1. the reaction MoP(PF3)4* → MoP(PF3)3* + PF3* on Mo/N-terminated β-Mo2N(001): optB88-vdW//rev-vdW-DF2 (remark: this method puts whole depositions too far uphill; a pose with a barely broken bond is lower) ΔE of reaction with adsorbates at infinite separation -1.15 eV
2. clean (-111)-oriented monoclinic ZrO2 surface, C atom (in C3H9Si; bonded to 3 H and Si; one of 3 alike) of reacted SiMe3F (split into C3H9Si (on O) and F (on Zr)), adsorption density 0.75 nm⁻²: r²SCAN ΔSCF on r²SCAN+rVV10 geometries (remark: its lab check passed, but had no case like this; other products may be lower) binding energy Eb of the carbon 1s level with respect to the vacuum level of the surface without adsorbates (calibrated to one measured line) 289.19 eV
3. ferroelectric orthorhombic HfO2, strontium–hydrogen complex (Sr_Hf–H_i), charge -1, C1 symmetry, local vibrational mode: the 3rd highest of 3, a bend or wag of H across its bond to O: HSE06 at r²SCAN's lattice (remark: the structure may be metastable in r2SCAN; may lie within the host's longitudinal optical band) harmonic vibrational frequency 833 1/cm
4. sinoite (Si2N2O), aluminum–oxygen complex (Al_Si–O_N), charge +1, spin 1/2, about C1 symmetry, nucleus: Si with 1 O at 1.61 Å and 3 N at 1.70 to 1.78 Å, 1.78 Å from the atom with the most spin: r²SCAN on HSE06 geometries Voronoi atomic spin population ρ -0.006 electrons